trigonal Hf₃NbAl₂ (P3̄m1); SCAN+rVV10 (remark: doubtful: it includes the strain energy of another functional's geometry); E_form -0.30 eV atom⁻¹
monoclinic SrCaGe₂N₂ (P2₁/m); N12; E_form -0.50 eV atom⁻¹
stannite Cu₂HgSiTe₄ (I4̄2m); SCAN (remark: doubtful: it includes the strain energy of another functional's geometry); E_form -0.12 eV atom⁻¹
tetragonal CaZn₁₁ (I4₁/amd); r²SCAN; E_form -0.19 eV atom⁻¹
monoclinic Bi₂Sb₂S₂Te₃Se (Cm); SCAN (remark: doubtful: it includes the strain energy of another functional's geometry); E_form -0.16 eV atom⁻¹
Ta3W3C2N4 (P3m1); HSE06; E_form -0.72 eV atom⁻¹
triclinic Cd₂SnPbAs₂Sb₂ (P1); PBEsol; E_form 0.03 eV atom⁻¹
Cs2Rb2Ag3AuS2Se2 (P1); PBEsol (remark: doubtful: it relaxed to a cell whose proportions differ from the given one's by over 8%); E_form -0.67 eV atom⁻¹
tetragonal BaAu₂GaSi (P4/nmm); r2SCAN+SOC (remark: doubtful: it includes the strain energy of another functional's geometry); E_form -0.58 eV atom⁻¹
Mo3Si4Ge2 (C2); r²SCAN; E_form -0.28 eV atom⁻¹
Sc2PtSn (P4/mmm); vdW-DF (remark: doubtful: it includes the strain energy of another functional's geometry); E_form -0.87 eV atom⁻¹
monoclinic Mg₂Cd₃Te₅ (C2); r²SCAN; E_form -0.76 eV atom⁻¹
tetragonal Na₄SnSe₄ (P4̄2₁c); LDA; E_form -0.95 eV atom⁻¹
tetragonal FeNiCu₂ (P4mm); rMS-RPBEl (remark: doubtful: it includes the strain energy of another functional's geometry); E_form 0.02 eV atom⁻¹
monoclinic InAlPSb (P2₁/m); HSE06 (remark: doubtful: it includes the strain energy of another functional's geometry); E_form -0.13 eV atom⁻¹
rhombohedral BaSrSn₂F₁₂ (R3̄m); vdW-DF3-opt2 (remark: doubtful: it includes the strain energy of another functional's geometry); E_form -3.16 eV atom⁻¹
tetragonal MgYAgAu (I4/mmm); PBEsol; E_form -0.51 eV atom⁻¹
monoclinic Ag₇CuAu (Cm); r2SCAN+SOC; E_form 0.01 eV atom⁻¹
tetragonal CsAgBr₂ (P4/nmm); MS-B86bl; E_form -1.07 eV atom⁻¹
monoclinic VMo₃B₄ (Pm); SevenNet-0 (machine-learned potential); E_form -0.65 eV atom⁻¹
Ce3YRh4P4 (C2); PET-OMat-S (machine-learned potential); E_form -1.28 eV atom⁻¹
Pt8In (I4/mmm); PBEsol; E_form -0.16 eV atom⁻¹
Hf2NiC (Cmcm); PET-OMat-S (machine-learned potential); E_form -0.72 eV atom⁻¹
cubic YPo (Fm3̄m); LDA (remark: doubtful: it includes the strain energy of another functional's geometry); E_form -1.04 eV atom⁻¹
monoclinic Mg₂GaAlIn₂O₈ (Cm); HSE06; E_form -2.28 eV atom⁻¹
cubic Lu₈CNO₆ (Fm3̄m); r²SCAN; E_form -2.63 eV atom⁻¹
tetragonal CuHg₂GaS₄ (I4̄); BEEF-vdW; E_form -0.35 eV atom⁻¹
FeCo4 (I4/m); r2SCAN+rVV10 (remark: doubtful: it includes the strain energy of another functional's geometry); E_form -0.10 eV atom⁻¹
SrLa2 (I4/mmm); HSE06 (remark: doubtful: it includes the strain energy of another functional's geometry); E_form 0.07 eV atom⁻¹
orthorhombic ZrTaAu₈ (Cmmm); PET-OMAD-S (machine-learned potential); E_form -0.18 eV atom⁻¹
rhombohedral La₂Rh₃Hg (R3̄m); PBEsol; E_form -0.57 eV atom⁻¹
triclinic ReSeTe (P1̄), ultrathin sheet, number of layers: 1; rVV10; E_form -0.06 eV atom⁻¹